According to r2SCAN, Ge$_2$PtY$_3$ (Pnma, #62) has a n(Y 4d) per atom summed over filled states of 2.0, an E$_F$-referenced center of mass of the occupied Y 4d partial DOS of -2.30 eV, a n(Pt 5d) per atom summed over filled states of 8.9, an E$_F$-referenced center of mass of the occupied Pt 5d partial DOS of -3.97 eV, a n(Ge 4s) per atom summed over filled states of 1.4 and an E$_F$-referenced center of mass of the occupied Ge 4s partial DOS of -8.68 eV.